DFT results

Task: estimate the RPBE//rev-vdW-DF2 result for CH3O(ad) on a Rh(111) slab preloaded with 1.3 acac ligands per nm² (1.57 nm² cell, acac: acetylacetonate) (remark: the same calculation in rev-vdW-DF2 missed its lab check on clean surfaces).
Answer: formation energy (against CH4(g), H2O(g) and H2(g)) 1.81 eV

Task: estimate the rev-vdW-DF2 result for NH2NH adsorbed on Mo(321) already carrying 5.4 I adatoms per square nanometre (1.11 nm² cell) (remark: this method missed its lab check on clean surfaces; the layer rearranges into a higher form than its reference, and a lower one may exist).
Answer: formation energy (against NH3(g) and H2(g)) 0.54 eV and change in adsorption energy from the clean surface (positive if weaker) 0.89 eV

Task: estimate the RPBE//rev-vdW-DF2 result for CH3CHCHNCH3 adsorbed on Al/Cu-terminated θ-CuAl2(101) (remark: the same calculation in rev-vdW-DF2 missed its lab check).
Answer: formation energy (against CH4(g), NH3(g) and H2(g)) 4.67 eV

Task: estimate the optB88-vdW//rev-vdW-DF2 result for COOH adsorbed on Ru(10-15) already carrying 5.9 C2H5 adsorbates per square nanometre (1.35 nm² cell) (remark: the same calculation in rev-vdW-DF2 missed its lab check on clean surfaces; the layer rearranges into a higher form than its reference, and a lower one may exist; the layer has a lower arrangement that the search missed; the search may have missed a lower arrangement of the layer).
Answer: formation energy (against H2O(g), CH4(g) and H2(g)) 1.30 eV and change in adsorption energy from the clean surface (positive if weaker) 0.61 eV